First-principles data

Crystal; Space group; System; Method; Remark; Result
Mg2Cd5S5Se2; R3m; -; BEEF-vdW; doubtful: it includes the strain energy of another functional's geometry; ΔE_f -0.77 eV atom⁻¹
VCo6Ge; P4/mmm; -1.5% biaxial strain in the (001) plane, other dimensions held; TASK; doubtful; net magnetic moment μ 0.82 μ_B/atom